| compound | space group | theory | result |
|---|---|---|---|
| AlAu5Sr | I-4m2 | DFT-r2SCAN | interband ε2 (3 eV) 7.8; interband ε2 (5 eV) 5.3 |
| Se2SiTeY4 | P2/m | r2SCAN+rVV10 | interband ε2 (0.5 eV) 10; interband ε2 (0.75 eV) 5.9; interband ε2 (1 eV) 6.5; interband ε2 (1.25 eV) 6.8; interband ε2 (1.5 eV) 5.9; interband ε2 (2 eV) 7.5 |
| BaLa5Se6 | C2/m | r2SCAN+rVV10 | interband ε2 (0.5 eV) 9.8; interband ε2 (0.75 eV) 3.5; interband ε2 (1 eV) 2.1; interband ε2 (1.25 eV) 1.5; interband ε2 (1.5 eV) 1.8; interband ε2 (2 eV) 3.2 |
| AgScZn14 | Amm2 | DFT-r2SCAN | interband ε2 (3 eV) 12; interband ε2 (5 eV) 3.0 |
| AlGaLa | Pnma | DFT-r2SCAN | interband ε2 (0.5 eV) 59; interband ε2 (0.75 eV) 45; interband ε2 (1 eV) 32; interband ε2 (1.25 eV) 31; interband ε2 (1.5 eV) 31; interband ε2 (2 eV) 22 |
| CoNiPd | I4mm | DFT-r2SCAN | interband ε2 (0.5 eV) 81; interband ε2 (0.75 eV) 61; interband ε2 (1 eV) 50; interband ε2 (1.25 eV) 38; interband ε2 (1.5 eV) 32; interband ε2 (2 eV) 22 |
| Ga5In4Sn | P4/nmm | DFT-r2SCAN | interband ε2 (0.5 eV) 170; interband ε2 (0.75 eV) 105; interband ε2 (1 eV) 95; interband ε2 (1.25 eV) 69; interband ε2 (1.5 eV) 52; interband ε2 (2 eV) 25 |
| Ge6Rh7Zr4 | Im-3m | DFT-r2SCAN | interband ε2 (3 eV) 17; interband ε2 (5 eV) 11 |
| Bi3In3Sr2 | Pmmm | r2SCAN+rVV10 | interband ε2 (0.5 eV) 90; interband ε2 (0.75 eV) 75; interband ε2 (1 eV) 57; interband ε2 (1.25 eV) 41; interband ε2 (1.5 eV) 30; interband ε2 (2 eV) 20 |
| Ru4PdAl5 | P4/mmm | DFT-r2SCAN | interband ε2 (3 eV) 10; interband ε2 (5 eV) 5.3 |
| Al2Pd9Sr | I41/amd | DFT-r2SCAN | interband ε2 (0.5 eV) 60; interband ε2 (0.75 eV) 29; interband ε2 (1 eV) 21; interband ε2 (1.25 eV) 20; interband ε2 (1.5 eV) 19; interband ε2 (2 eV) 19 |
| La2Pd3Al2 | Cmcm | DFT-r2SCAN | interband ε2 (3 eV) 14; interband ε2 (5 eV) 7.1 |
| Ca2Ag4Zn3Al | P-4m2 | DFT-r2SCAN | interband ε2 (3 eV) 2.9; interband ε2 (5 eV) 4.1 |
| Nb2GeB | P63/mmc | DFT-r2SCAN | interband ε2 (0.5 eV) 21; interband ε2 (0.75 eV) 20; interband ε2 (1 eV) 18; interband ε2 (1.25 eV) 19; interband ε2 (1.5 eV) 20; interband ε2 (2 eV) 17 |
| CrNi2Pd | P4/mmm | DFT-r2SCAN | interband ε2 (3 eV) 15; interband ε2 (5 eV) 6.7 |
| CuSi4Ti4 | C2/m | DFT-r2SCAN | interband ε2 (0.5 eV) 43; interband ε2 (0.75 eV) 45; interband ε2 (1 eV) 38; interband ε2 (1.25 eV) 31; interband ε2 (1.5 eV) 25; interband ε2 (2 eV) 19 |
| S3Sc2Y | Immm | DFT-r2SCAN | interband ε2 (0.5 eV) 27; interband ε2 (0.75 eV) 6.6; interband ε2 (1 eV) 3.2; interband ε2 (1.25 eV) 2.2; interband ε2 (1.5 eV) 1.8; interband ε2 (2 eV) 1.7 |
| AuSr5Zn2 | I4/mcm | DFT-r2SCAN | interband ε2 (3 eV) 2.5; interband ε2 (5 eV) 3.6 |
| Al9CaRu2 | P6/mmm | DFT-r2SCAN | interband ε2 (3 eV) 22; interband ε2 (5 eV) 8.9 |
| BiGaGe2 | I-42d | r2SCAN+rVV10 | interband ε2 (3 eV) 20; interband ε2 (5 eV) 9.5 |
| Ga2Sn3Sr3 | Cmcm | DFT-r2SCAN | interband ε2 (3 eV) 17; interband ε2 (5 eV) 5.1 |
| CuPtSi2Y | I-4m2 | DFT-r2SCAN | interband ε2 (3 eV) 13; interband ε2 (5 eV) 8.3 |
| Au2Mg3Pd | P4/mmm | DFT-r2SCAN | interband ε2 (3 eV) 4.2; interband ε2 (5 eV) 2.6 |
| SrLaTi2O6 | I-42m | r2SCAN+U | interband ε2 (0.5 eV) 1.2; interband ε2 (0.75 eV) 0.67; interband ε2 (1 eV) 0.62; interband ε2 (1.25 eV) 0.46; interband ε2 (1.5 eV) 0.37; interband ε2 (2 eV) 0.55 |